tetragonal BCePt2Rh [P4/mmm] by PBEsol => calculated bandgap 0.0 eV
monoclinic MoSe6V2 [C2/m] by HISS => calculated bandgap 0.0 eV
Zr6GeSb2 [P-62m], (10-10) surface, 6.5 Å film by HSE06 => calculated bandgap 0.0 eV
NbSiSb [P4/nmm], (100) surface, 9.1 Å film by r²SCAN+SOC => calculated bandgap 0.0 eV